Task: estimate the r2SCAN+rVV10 result for a surface Ge atom (bonded to 3 Ge, and to O of the adsorbate; 0.7 Å below the adsorbate-free surface's top heavy atom) beside intact adsorbed EtCOOH on adsorbate-free Ge(100) with buckled Ge-Ge dimers in a p(2×2) arrangement (coverage 0.78 per nm²).
Answer: shortest Ge–Ge bond 2.46 Å, longest Ge–Ge bond 2.57 Å and Ge–O bond length to the adsorbate 2.04 Å